RPBE gives Bi_1 on Al(100) (remark: the same calculation in r2SCAN+rVV10 missed its lab check on barriers) an adatom migration barrier for hopping in the most favorable direction of 0.568 eV.
HSE06//r²SCAN+rVV10 gives a single Rh adatom on Si(111), with one F on each top Si atom (remark: the same calculation in r2SCAN+rVV10 missed its lab check on barriers; the adatom is metastable, as it's lower once it enters or rearranges the surface; it may sink or react before it hops; it lies within the top layers, so is no ordinary adatom; the saddle lies beneath the surface; may depend on the cell and k-mesh; an idealized termination) an adatom migration barrier for hopping in the most favorable direction of 0.304 eV.